Simulation summary

DFT-r2SCAN predicts that B on C's site next to P on C's site in 4H-SiC (space group P63mc) (in its lowest form at each charge) (remark: not checked against measurements) has a defect relaxation volume for q = 0 of 16.9 Å³, a biaxial strain coefficient of the formation energy, (001) plane, tensile strain positive, charge state q = 0 of -442 meV/%, a dE_f/dε for uniaxial stress ∥ [100] (ε > 0 in tension, q = 0, min. over orientations) of -180 meV/% and a maximum ∂E_form/∂ε over orientations, uniaxial tension along [100] with lateral relaxation, charge state 0 of -176 meV/%.